| formula | symmetry | system | theory | defect formation energy [eV] |
|---|---|---|---|---|
| InGaAl₄P₆ | P3m1, no. 156 | neutral Al-site vacancy (site 2 of 4), 36-atom cell, from the pure elements | r2SCAN | 5.44 |